Task: estimate the HSE result for a Co-on-Ni substitution in MgTiNi4 (F-43m) (1/16 substitution).
Answer: substitutional energy 0.94 eV

Q: What does optB88-vdW give for a Cd-on-Cu substitution in Pt7Cu (Fm-3m) (1/4 substitution) (remark: doubtful: it includes the strain energy of another functional's geometry)?
A: The substitutional energy is -0.48 eV.

Q: What does r²SCAN give for a Fe-on-Ir substitution (13-fold site) in Ti2Ir6B (P4/mmm) (1/24 substitution)?
A: The substitutional energy is 0.79 eV.

Task: estimate the PET-OMat-S (machine-learned potential) result for a Si-on-C substitution (site 2 of 4) in Hf5Ti2C7 (C2/m) (1/21 substitution).
Answer: substitutional energy 3.12 eV

Task: estimate the r²SCAN result for a Bi-on-Ta substitution in cubic double perovskite Sr2AlTaO6 (1/4 substitution) (remark: doubtful: it includes the strain energy of another functional's geometry).
Answer: substitutional energy 9.09 eV

Task: estimate the rVV10 result for a Tl-on-In substitution (site 1 of 4) in In4Ga4Se7Te (P1) (1/8 substitution).
Answer: substitutional energy 0.69 eV

Q: What does r²SCAN give for an As-on-Se substitution (site 1 of 3) in Hg4Zn2Se3Te3 (Pm) (1/6 substitution)?
A: The substitutional energy is 1.18 eV.

Q: What does vdW-DF-C09 give for a Li-on-Ta substitution in D022 TaAl3 (1/9 substitution) (remark: doubtful: it includes the strain energy of another functional's geometry)?
A: The substitutional energy is 1.15 eV.

Q: What does MACE-MPA-0 (machine-learned potential) give for a Ge-on-In substitution in famatinite-type InGa3P4 (I-42m) (1/4 substitution)?
A: The substitutional energy is 0.84 eV.

Q: What does r²SCAN give for a Si-on-Al substitution in Zr2InAl (I4/mmm) (1/8 substitution)?
A: The substitutional energy is 0.15 eV.

Task: estimate the TM result for an Al-on-Rh substitution in CaRhN (P4_2/mmc) (1/8 substitution) (remark: doubtful: it includes the strain energy of another functional's geometry).
Answer: substitutional energy -0.81 eV

Q: What does HSE give for a Na-on-Ca substitution (site 1 of 2) in Ca3MnN4 (Pmn2_1) (1/12 substitution)?
A: The substitutional energy is 2.31 eV.

Q: What does optPBE-vdW give for Mg substituting for Si in BaSi2 (P4332) (1 in 16) (remark: doubtful: it includes the strain energy of another functional's geometry)?
A: The substitutional energy is 0.40 eV.

Q: What does GGA-PBEsol give for Ru substituting for Cu in Cu2HgSnTe4 (I-42m) (1 in 8) (remark: doubtful)?
A: The substitutional energy is 1.62 eV.

Task: estimate the r2SCAN+SOC result for Mo substituting for Hf in HfTa2N (P4/nmm) (1 in 8) (remark: doubtful: it includes the strain energy of another functional's geometry).
Answer: substitutional energy 2.47 eV

Q: What does GGA-PBEsol give for Be substituting for Al in Ga3AlP2As2 (P-4m2) (1 in 4)?
A: The substitutional energy is 1.08 eV.